Calculated properties

[HSE06 (relaxed in HSE06)] F interstitial in 3:2:1 (In:Ga:Zn) amorphous In-Ga-Zn oxide, site where it relaxes to a fluoride ion in charge state -1, F coordinated to two In atoms at 2.15 and 2.27 Å, EF at the CBM, relative to ½F2 (remark: a learned potential made the glass; not checked against measurements; one site in one model): E_form, charge state -1 = -3.12 eV
[r²SCAN+rVV10//rev-vdW-DF2] Cu(acac) adsorbed on Al-terminated θ-CuAl2(001) precovered with 10.9 O per nm², 1.83 nm² cell, acac: acetylacetonate (remark: the same calculation in rev-vdW-DF2 missed its lab check on clean surfaces; the surface itself rearranges; a bond is so stretched that an adsorbate may be little more than its pieces; the layer rearranges into a higher form than its reference, and a lower one may exist; an adsorbed state may be short-lived; the layer has a lower arrangement that the search missed): formation energy relative to Cu(s), CH4(g), H2O(g) and H2(g) = 3.89 eV
[optB88-vdW//rev-vdW-DF2] Pt(CH3)2Cp adsorbed on Si-terminated PtSi(011) (axes b < a < c) (remark: the same calculation in rev-vdW-DF2 missed its lab check): formation energy referenced to solid Pt and gas-phase CH4 and H2 = 6.04 eV
[HISS] H interstitial close to the Si(001)/Si4O5N2 interface, 5.5 Å into the Si from interface 1, bonded to 2 Si at charge +1, bonded to 1 Si at charge -1, Fermi level at the VBM of Si, against H2 molecules (remark: one site in one model; not checked against measurements): E_form(q = +1) = 0.52 eV, E_form(q = 0) = 1.67 eV
[optB88-vdW//rev-vdW-DF2] BC adsorbed on the Al-terminated Al3Ti(110) surface (remark: the same calculation in rev-vdW-DF2 missed its lab check): formation energy w.r.t. BH3(g) + CH4(g) + H2(g) = 0.77 eV
[optB88-vdW//rev-vdW-DF2] CCHCHC adsorbate on Ru(10-15) (remark: the same calculation in rev-vdW-DF2 missed its lab check): ΔEf [CH4(g)/H2(g) reference] = 3.35 eV
[rev-vdW-DF2] Ir(cyclo[C(CHCH3)CHCHCHCH])(cod) adsorbed on Ir(211), cod: 1,5-cyclooctadiene (remark: this method missed its lab check): formation energy referenced to solid Ir and gas-phase CH4 and H2 = 10.87 eV
[DFT-HSE06] O2 as a molecular interstitial in an amorphous oxide with cation composition Ga:Zn = 1:5, site adjoining a void, optimized at q = 0 to O2 of spin multiplicity 3, one O with no M–O bond, the other with a 2.47 Å bond to Zn, εF at the CBM, chemical potential set by O2 gas (remark: a learned potential made the glass; not checked against measurements, and a related check on crystals missed; without dispersion; one site in one model; includes a lasting rearrangement of the glass): E_form, charge state -2 = -0.85 eV
[DFT-HSE06] low-density a-InGaZnO4 (4.75 g/cm³) with interstitial O, at a site where it rests at charge 0 as a peroxide ion, with O bonded to Ga at 1.84 Å, and O bonded to Zn at 1.90 Å, In at 2.18 Å, Fermi level at the conduction band minimum, against ½O2 (remark: a learned potential made the glass; not checked against measurements, and a related check on crystals missed; one site in one model): E_form, charge state 0 = 0.71 eV, E_form, charge state -2 = -1.14 eV
[rev-vdW-DF2] PF2 adsorbed on the Si-terminated CoSi2(111) surface (remark: this method missed its lab check): formation energy w.r.t. HF(g) + PH3(g) + H2(g) = -1.47 eV
[r²SCAN+rVV10//rev-vdW-DF2] AlCl3F adsorbed on the Al-terminated (110) surface of γ-TiAl (remark: the same calculation in rev-vdW-DF2 missed its lab check; the slab's lower magnetic state isn't used): formation energy relative to Al(s), HCl(g), HF(g) and H2(g) = -6.86 eV
[optB88-vdW//rev-vdW-DF2] CH3CH2CH2 adsorbed on Si-terminated MnP-type RhSi(011) (axes b < a < c) (remark: the same calculation in rev-vdW-DF2 missed its lab check): ΔEf [CH4(g)/H2(g) reference] = 0.91 eV